DFT results

| Crystal | Space group | Theory | Incompressibility [GPa] |
|---|---|---|---|
| Cd2BeMg2Te5 | R3m, rhombohedral | PET-OMat-S (machine-learned potential) | 37 |
| SnTiCd2O6 | R3, rhombohedral | MACE-MPA-0 (machine-learned potential) | 135 |
| ZnCdIn4O8 | F-43m | MACE-MPA-0+D3(BJ) (machine-learned potential) | 137 |
| Tl3InGa2C3 | P-62m | PBEsol | 70 |